DFT results

At the r²SCAN level, CuMn₃ [Pmmn] (uniaxial [001] strain of -0.75%) (remark: doubtful) shows a density of states within about 0.2 eV of the Fermi level of 0.751 states/eV per atom, a spin polarisation near the Fermi level of -36.08 % and a largest spin moment on one atom of 2.887 μB.

According to LDA, WMoNbSSe₅ [Cm] ((001) in-plane biaxial strain of +3.6%) has a density of states within about 0.2 eV of the Fermi level of 0.339 states/eV per atom.

At the OFR2 level, Fe5Si [P-62m] (+1% biaxial strain in the (0001) plane, other dimensions held) shows a density of states within about 0.2 eV of the Fermi level of 1.365 states/eV per atom, a spin polarisation near the Fermi level of 17.14 % and a largest spin moment on one atom of 1.563 μB.

According to LDA, InAg₃ [I4/mmm] (uniaxial [001] strain of -0.8%) has a density of states within about 0.2 eV of the Fermi level of 0.292 states/eV per atom and a mean Fermi velocity of 12.78 10⁵ m/s.

According to HSEsol, In₄Ag₅Ni [C2/m] (biaxially strained by +2.4% in the (001) plane, cell otherwise fixed) has a density of states within about 0.2 eV of the Fermi level of 0.359 states/eV per atom and a mean in-plane stress, positive in tension of 3.511 GPa.

At the MN15-L level, SnGa₃Zn₄Sr₂ [P-4m2] shows a density of states within about 0.2 eV of the Fermi level of 0.353 states/eV per atom.

According to LDA, cubic Laves phase Pd₂Ca has a density of states within about 0.2 eV of the Fermi level of 0.579 states/eV per atom.

At the HISS+SOC level, Nb [Im-3m] (+0.8% biaxial strain in the (110) plane) shows a density of states within about 0.2 eV of the Fermi level of 1.211 states/eV per atom, a mean Fermi velocity of 6.706 10⁵ m/s, an energy relative to the unstrained cell of 1.892 meV/atom and a mean in-plane stress, positive in tension of 1.425 GPa.

At the MS-PBEl level, NiFeSb [P-62m] (remark: not the ground state) shows a density of states within about 0.2 eV of the Fermi level of 0.623 states/eV per atom, a spin polarisation near the Fermi level of -34.77 % and a largest spin moment on one atom of 2.392 μB.

According to GGA-PBEsol, PbAg₂BaSSe₃ [Cm] (in the unit cell of BaAg₂GeSSe₃) has a density of states within about 0.2 eV of the Fermi level of 0.543 states/eV per atom.

According to GGA-PBEsol, FeCo3B4 [Pmm2] has a density of states within about 0.2 eV of the Fermi level of 0.449 states/eV per atom, a spin polarisation near the Fermi level of -4.06 %, a largest spin moment on one atom of 0.754 μB, a magnetocrystalline anisotropy (positive for an easy axis) of 0.002 meV/atom, a magnetocrystalline anisotropy per volume (positive for an easy axis) of 0.037 MJ/m³ and an orbital moment of the most magnetic element of 0.017 μB.

At the GW (G0W0 from PBEsol) level, gamma-MoC [P-6m2] shows a density of states within about 0.2 eV of the Fermi level of 0.189 states/eV per atom and a mean Fermi velocity of 5.396 10⁵ m/s.

According to GGA-PBEsol, Ag3Au3Sn2 [R3m] (on the lattice of Ag3Cu3Sn2) has a density of states within about 0.2 eV of the Fermi level of 0.246 states/eV per atom.

According to HSE06, YSc2Si4 [Immm] has a density of states within about 0.2 eV of the Fermi level of 0.285 states/eV per atom, a shear modulus (Hill average) of 67.62 GPa, a Young's modulus (Hill average) of 167.2 GPa, a Poisson's ratio (Hill average) of 0.236, a longitudinal speed of sound in a polycrystal of 7.200 km/s and a transverse speed of sound in a polycrystal of 4.231 km/s.

According to N12, L12 Co₃Nb [Pm-3m] (uniaxial [001] strain of +1.6%) has a density of states within about 0.2 eV of the Fermi level of 1.020 states/eV per atom, a mean Fermi velocity of 2.551 10⁵ m/s, an energy relative to the unstrained cell of 2.073 meV/atom and a uniaxial stress, positive in tension of 4.114 GPa.

According to r2SCAN+rVV10, WSTe [P2/m] has a density of states within about 0.2 eV of the Fermi level of 0.337 states/eV per atom, a shear modulus (Hill average) of 37.61 GPa, a Young's modulus (Hill average) of 88.87 GPa and a Poisson's ratio (Hill average) of 0.181.